DFT results

r²SCAN+rVV10 run on Ti-doped orthorhombic Pbcn HfO2 with 6.25% of cation sites doped, ε_xx = ε_yy = -1% referred to the polar phase's (001) plane, this phase's own lowest-energy orientation, one SQS realization, Hf30Ti2O64 finished: effective coordination number of Ti = 5.6, average length of bonds to Ti = 1.972 Å, effective coordination number of Hf = 5.8, average length of bonds to Hf = 2.083 Å, effective coordination number of O = 2.9, average length of bonds to O = 2.074 Å
r²SCAN+rVV10 run on Ti-doped polar orthorhombic Hf0.5Zr0.5O2 (Pca2₁) with Ti on 6.25% of cation sites, (111) growth plane, -3% biaxial strain, disorder represented by a single quasi-random Hf15Zr15Ti2O64 supercell finished: effective coordination number of Ti = 6.3, average length of bonds to Ti = 2.010 Å, effective coordination number of Hf = 6.8, average length of bonds to Hf = 2.108 Å, effective coordination number of Zr = 6.7, average length of bonds to Zr = 2.120 Å